Q: What does r2SCAN+rVV10 give for one H2O molecule in SiO2 (amorphous) (at the limiting aperture of a single model cell, centered 1.96 Å from the closest atom of the undeformed glass, with a nearest contact of 2.01 Å from diffusant O to network Si) (remark: this method missed its lab check on average over such films; a learned potential made the glass; what the saddle joins is unconfirmed; the barrier is only a lower bound for its path)?
A: The activation energy for permeation, from the gas phase to the top of the easiest path through the glass is 0.14 eV, the overall diffusion barrier along the optimal minimum-energy path (MEP) through the glass, referenced to the lowest-energy site is 0.63 eV and the change in the permeation barrier due to zero-point motion is 0.13 eV.

Q: What does PBE0-D3(BJ)//ωB97X-D3(BJ) give for electron-impact ion-pair formation of W⁺ and O⁻ from gas-phase WO (remark: not checked against measurements; includes a large, rough spin-orbit shift; a ground state's spin is unsure)?
A: The reaction threshold energy from thermochemistry at 0 K is 13.25 eV.

Task: estimate the ωB97M-V/C-PCM//B3LYP-D4 result for the aqueous cleavage of the B-N bond of B(OH)2-NHB(NH2)2 (a cluster model of boron nitride) by HF with H3O⁺ (3 additional explicit water molecules, 1 M preassociated etchant, associative pathway) (remark: this method missed its lab check).
Answer: Gibbs free energy of association of the separated reactants into the reactant complex at 25 °C -31.3 kJ/mol, ΔG at 25 °C from the separated reactants to the first transition state (B–F bond formation with hydrogen transfer) 17.2 kJ/mol, relative free energy ΔG of the adduct IM1 at 25 °C (separated reactants taken as zero) -13.5 kJ/mol, Gibbs free energy of the second transition state (H transfer) relative to the separated reactants at 25 °C 7.6 kJ/mol, free energy of intermediate 2 (an adduct) with respect to the isolated reactants at 25 °C -31.7 kJ/mol and ΔG(TS3, B–N cleavage) vs. separated reactants at 25 °C -32.5 kJ/mol

Q: What does DFT-PBEsol give for the hop of a host Al atom into an adjacent Al vacancy in copper dialuminide (I4/mcm, No. 140) (migration path of 3.19 Å, initial-to-final site vector (0.18, -0.5, 0) in crystal coordinates) (remark: not checked against measurements)?
A: The migration energy Em is 1.07 eV.

Q: What does LAK + Landauer transport give for the C54-TiSi2(001)/Cl (11.9 nm⁻²)/C54-TiSi2(001) junction (close-packed rows parallel across the stack, lowermost layer listed first, axes a, b, c in order of increasing length) (remark: the same calculation in r2SCAN missed its lab check on sharp joins of pure metals; an idealized interface; a lower structure may exist)?
A: The area-normalized resistance is 99.2 fΩ m², the average probability of electron reflection is 98.2 % and the specific Landauer conductance (per unit area) is 0.009892 ×10¹⁵ S/m².

Task: estimate the PBEsol on r2SCAN geometries result for a substitutional Ru impurity at the Ta site (Ru(Ta)) in tantalum carbide (Fm-3m, No. 225) (remark: not checked against measurements).
Answer: defect formation energy of dissolved Ru, chemical potentials fixed by bulk Ru and bulk Ta 3.30 eV

Task: estimate the harmonic transition-state theory on optB88-vdW//rev-vdW-DF2 result for the reaction SiN(CH3)2* → N(CH3)2* + Si* on Si-terminated tetragonal MoSi2(112) (remark: the same calculation in rev-vdW-DF2 missed its lab check on barriers; no saddle, as the path falls straight to the products).
Answer: lg(k_rev/s⁻¹) at 300 °C, site-normalised, unit coverages 7.9

Q: What does r2SCAN-D4//ωB97X-D3(BJ) give for the gas-phase dissociative ionization e⁻ + Ru(allyl)Cl(CO) → Ru(allyl)Cl + CO⁺ + 2 e⁻ (remark: not checked against measurements)?
A: The reaction threshold energy from thermochemistry at 0 K is 16.18 eV.

Q: What does HSE06 ΔSCF on r2SCAN geometries give for an In atom (with a share of the trapped electrons; neighbours O at 2.20, 2.21, 2.31, 2.34 and 2.39 Å; nearest metal Zn at 2.95 Å; 2.98 Å from the defect) at interstitial H (charge -1; as a hydroxyl; nearest metals Zn at 2.4 Å, Zn at 2.4 Å, Zn at 2.5 Å, Ga at 2.8 Å and In at 3.0 Å) in a-In–Ga–Zn–O with cation ratio In:Ga:Zn = 1:1:2 (remark: not checked against measurements; a learned potential made the glass; it may ionize in a larger cell; metals trap two of the electrons, and in HSE06 such forms are almost never as stable as charge +1; without the cell's charged background, about 0.2 eV higher per unit of positive charge)?
A: The XPS chemical shift ΔEb of the In 3d level relative to its mean in the defect-free film is -0.38 eV.

Q: What does RPBE give for a single Mo adatom on the Cu_0.75Zr_0.25 top layer of Cu(111) (remark: the same calculation in r2SCAN+rVV10 missed its lab check on metal adatoms; the added element's arrangement is assumed)?
A: The energy of adsorption from the free atom (negative for stable adsorption) is -2.720 eV.

Task: estimate the LAK ΔSCF on r2SCAN geometries result for an O atom (of a hydroxyl; neighbours Zn at 1.96 Å (which has 4 O), Zn at 2.01 Å (5 O); H at 0.968 Å; 0.97 Å from the defect) at an O vacancy holding two H (charge +2; as one H on metal and a hydroxyl; the missing O was bonded to 1 In, 1 Ga and 1 Zn; nearest metals In at 2.0 Å, Ga at 2.0 Å, Zn at 2.5 Å, Zn at 2.9 Å and Ga at 2.9 Å) in non-crystalline InGaZnO4 formed by cooling at 3 kelvin per picosecond (remark: a learned potential made the glass; without the cell's charged background, about 0.2 eV higher per unit of positive charge).
Answer: XPS chemical shift ΔEb of the O 1s level relative to its mean in the defect-free film 1.25 eV

Task: estimate the RPBE result for A15 AlMo3 (Pm-3n, No. 223) (remark: not checked against measurements).
Answer: (ħω_p)² 16.0 eV²

Task: estimate the ωB97M-V//ωB97X-D3(BJ) result for the gas-phase dissociation MoCp(allyl)(CO)2⁻ (rearranged) → Mo(allyl)(CO)2⁻ + Cp (remark: not checked against measurements).
Answer: ΔE of dissociation at 0 K 3.44 eV

Task: estimate the a collision-limit estimate on ωB97M-V//PBE0-D3(BJ) result for the gas-phase reaction Ta(OtBu)5 → Ta(OtBu)4 + OtBu (remark: not checked against measurements).
Answer: log₁₀ of the upper-bound high-pressure-limit rate coefficient in s⁻¹ at 200 °C -24.0, log₁₀ of the upper-bound high-pressure-limit rate coefficient in s⁻¹ at 300 °C -15.9 and log₁₀ of the upper-bound high-pressure-limit rate coefficient in s⁻¹ at 400 °C -10.3

Task: estimate the DFT-PBEsol result for Hf0.5Zr0.5O2 (polar orthorhombic Pca2₁) doped with Mg on 6.25% of the cation sublattice and charge-balanced by vacancies on 3.12% of O sites ((001) film, 0% biaxial strain, Hf15Zr15Mg2O62 SQS cell, single domain, axis 1 = long axis, axis 3 ∥ P (fluorite reference)) (remark: not checked against measurements).
Answer: elastic constant C44 70 GPa, elastic constant C55 73 GPa and elastic constant C66 98 GPa

Q: What does rev-vdW-DF2 give for SiMe3(NHSiMe3) adsorbed on bare NiSi(010), in the setting Pnma, whose b is the shortest axis (coverage 0.44 × 10¹⁴ cm⁻², molecular state) (remark: not checked against measurements; the thin slab distorts; the surface is metastable, as it has a lower form; at best metastable, as a reacted form is lower in r2SCAN+rVV10)?
A: The adsorption energy (negative if bound) is -0.75 eV.

Q: What does one-shot HSE06 on r2SCAN+rVV10 orbitals and geometries give for a freestanding (111)-oriented ZrO2 thin film 5 cation layers thick, cut from the ferroelectric orthorhombic Pca2_1 phase (c-axis polarization, per 46 Å² cell: 1 extra Cl⁻ on the positive side, 1 extra H⁺ on the negative side) (remark: not checked against measurements; sensitive to the arrangement of H; the k-mesh can miss a band edge)?
A: The electron affinity from the bulk CBM at the positive polar surface is 2.89 eV and the χ (bulk CBM, P⁻ surface) is 1.61 eV.

Task: estimate the r2SCAN+rVV10 result for an inhibitor layer of butanal (bound by butanal + H* → C4H9O*) on Si(100)-(2×1) with two H per dimer, one on each dimer atom (supercell area 1.18 nm², surface density 0.8 molecules per nm²) (remark: this layer may not form).
Answer: fractional surface coverage by the molecules' van der Waals spheres 0.25, largest opening diameter 8.3 Å and mean molecular height above the surface, measured to the topmost atom 4.6 Å

Task: estimate the r2SCAN-D4/SMD//B3LYP-D4 result for the aqueous cleavage of the Si-N bond of Si(OH)3-NHCH3 (a cluster model of SiCN) by HF2⁻ (3 further explicit waters, etchant at 1 mol/L, associative path) (remark: this method missed its lab check; ωB97M-V's Si-N barriers are far below those from measured etch rates).
Answer: Gibbs energy of activation at 25 °C taken as the largest increase from the reactants or any preceding minimum 25.1 kJ/mol and log10(k_Eyring/s⁻¹) per bond at 25 °C with 1 mol/L etchant 8.4

Q: What does DFT-HSE06 give for interstitial Mo (Mo(i)) in baddeleyite-type hafnium oxide (spin state with total moment 1 μB for defect charge +1 and 0 μB for defect charge 0) (remark: the spin is unsure; the host also self-traps holes; such energies were too low in their lab check)?
A: The vertical emission energy for radiative hole capture at charge state 0 is 3.57 eV and the vertical photoionisation energy for hole release from charge state +1 is 5.21 eV.

Task: estimate the DFT-HSE06 result for interstitial oxygen in amorphous indium gallium zinc oxide (In:Ga:Zn = 2:3:1) (at a site where it rests at charge 0 as a peroxide ion, with O bonded to Ga at 2.06 Å, Ga at 2.24 Å, In at 2.28 Å, and O bonded to In at 2.19 Å, In at 2.45 Å) (remark: a learned potential made the glass; not checked against measurements, and a related check on crystals missed; the RPA puts such levels lower in energy; one site in one model).
Answer: transition level ε(0/2−) measured down from the CBM 0.67 eV

Task: estimate the HSE06-D3(BJ)//r2SCAN+rVV10 result for an inhibitor layer of ethanethiol (bound by EtSH + OH* → C2H5S* + H2O) on non-crystalline Al2O3 with 7.2 surface OH groups per square nanometer (1.11 nm² supercell) (remark: r2SCAN+rVV10 missed its lab check on layers' densities and losses; one patch of a glass that a learned potential made; the full layer is unfavourable at 200 °C and 100 Pa; the slab has a lower form).
Answer: saturation coverage θ_sat (filled until no sites remain or further molecules gain over 0.5 eV less than the first) 5.4 molecules per nm²

Q: What does r2SCAN on r2SCAN+rVV10 geometries give for the reaction Si-O + NH3 → Si-NH2 + H-O of one molecule with one Si-O bond in Al2SiO5 (amorphous) (average of 3 typical bonds) (remark: barely checked against measurements; a learned potential made the glass; probably about 0.2 eV too low, to judge by coupled cluster on molecules; the search is unsure in glasses with a metal; at some sites the attacked bond doesn't fully break; at some sites a higher saddle may lie on the way)?
A: The TS energy (relative to the isolated molecule and bare glass) is 2.46 eV.

Task: estimate the DFT-HSE06 result for near-interface oxygen vacancy in a-ZrO2/a-Al2O3 (4.2 Å deep in the a-Al2O3 layer measured from interface 2, bonded to 3 Al) (remark: one site in one model; one charge is only metastable; includes a wider rearrangement of the stack; a lower structure may be missing; this method missed its lab check).
Answer: (+2/+1) charge transition level above the a-ZrO2 VBM 5.28 eV, depth of the (+2/+1) defect level below the conduction band edge of amorphous ZrO2 -0.22 eV, (+2/+1) charge transition level above the a-Al2O3 VBM 5.03 eV and depth of the (+2/+1) defect level below the conduction band edge of amorphous Al2O3 0.41 eV

Task: estimate the DFT-r2SCAN result for the Ti–vacancy complex (Ti(Mo)–V(Mo)) in bcc molybdenum (at the lowest point of the migration energy curve) (remark: a rival form or path lies close; the same calculation in PBEsol missed its lab check).
Answer: relaxation volume -5.6 Å3

Task: estimate the ωB97X-D3(BJ) result for gaseous Ru(O2CH)2⁻ (doublet, anion of: bis(formato)ruthenium) (remark: a ground state's spin is unsure).
Answer: zero-point vibrational energy 1.280 eV

Task: estimate the r2SCAN+rVV10 result for P42/nmc ZrO2 containing 12.5 cation% Y, 6.25 cation% Ce and compensating vacancies on 3.12% of O sites (cell and ions relaxed to zero stress, single Zr26Y4Ce2O62 SQS cell) (remark: the tetragonal cell is distorted, and is tetragonal only on average).
Answer: ρ 6.045 g/cc and effective polar vibrational mode frequency 252 cm^-1

Task: estimate the RPBE//r2SCAN+rVV10 result for the reaction 1/2 Br2(g) → Br(surface) on Br-covered Ag(100) at a coverage of 9.0 Br atoms/nm², starting from the clean surface (1.33 nm² surface cell) (remark: r2SCAN+rVV10 missed its lab check; a rebuilt layer, which a real surface needn't reach).
Answer: mean energy of reaction for building up this coverage from zero -0.91 eV and mean energy change of the reaction on going from 6.0 nm⁻² to this coverage -0.35 eV

Task: estimate the ωB97M-V/SMD//B3LYP-D4 result for HF-induced Si–Si bond scission in the silicon model cluster Si(SiH3)F2–SiH3 in the aqueous phase (3 additional explicit water molecules, 1 M etchant, associative mechanism) (remark: this method missed its lab check).
Answer: Gibbs free energy of association of the separated reactants into the reactant complex at 25 °C 20.6 kJ/mol, ΔG at 25 °C from the separated reactants to the first transition state (Si–F bond formation with hydrogen transfer) 22.6 kJ/mol, Gibbs free energy of the intermediate (adduct) relative to the separated reactants at 25 °C 15.9 kJ/mol, free energy of the second transition state (Si–Si bond breaking, 2 hydrogen transfers) with respect to the isolated reactants at 25 °C 69.7 kJ/mol and relative free energy of the product complex (PC) at 25 °C, with the sum of the isolated reactants set to zero -98.4 kJ/mol

Q: What does HSE06 on r2SCAN geometries give for an O atom (bonded to 1 In and 3 Zn; 3.04 Å from the defect) at an O vacancy holding one H (charge -1; as H on metal; the missing O was bonded to 1 In, 2 Ga and 1 Zn; nearest metals Ga at 1.6 Å, In at 1.8 Å, Ga at 2.1 Å, Zn at 2.6 Å and Zn at 3.6 Å) in a-In–Ga–Zn–O with cation ratio In:Ga:Zn = 1:2:1 (remark: such values missed their lab check; a learned potential made the glass; metals trap two of the electrons, and in HSE06 such forms are almost never as stable as charge +1; the sign means little, as η is near 1)?
A: The ¹⁷O C_Q is 1.96 MHz.

Task: estimate the HSE06 + Boltzmann transport with a constant relaxation time result for B2 PdBe (Pm-3m) (r2SCAN structure) (remark: the same calculation in r2SCAN missed its lab check on Hall coefficients for a constant mean free path; the lattice has imaginary phonons at 295 K in one or more functionals; the mean Hall coefficient's sign depends on the scattering that is assumed).
Answer: ordinary low-field Hall coefficient RH at 295 K (negative for electrons) 0.600 ×10⁻¹⁰ m³/C

Task: estimate the ωB97M-V//ωB97X-D3(BJ) result for the gas-phase dissociative electron attachment e⁻ + BBr3(thf) → BBr3⁻ + THF (thf: tetrahydrofuran) (remark: not checked against measurements).
Answer: reaction threshold energy from thermochemistry at 0 K 0.09 eV